First-principles data

At the r²SCAN+rVV10//rev-vdW-DF2 level, CH2CCH adsorbed on Cu(111) (remark: the same calculation in rev-vdW-DF2 missed its lab check) shows a formation energy (against CH4(g) and H2(g)) of 4.54 eV.

At the r²SCAN+rVV10//rev-vdW-DF2 level, MoCp adsorbed on Mo/N-terminated β-Mo2N(001) (remark: the same calculation in rev-vdW-DF2 missed its lab check) shows a formation energy (against Mo(s), CH4(g) and H2(g)) of 5.66 eV.